TASK predicts that an interstitial O atom near the interface of a SiO2 layer on Si(001) (2.8 Å into the Si from interface 1, bonded to 2 Si at charge 0) (remark: one site in one model; shallow levels aren't counted) has an equilibrium charge state for any Fermi level position in the Si gap of 0.00 e.